Calculated properties

r2SCAN+SOC predicts that Lu2MgGeO6 in R3 has a calculated minimum direct band gap of 4.967 eV.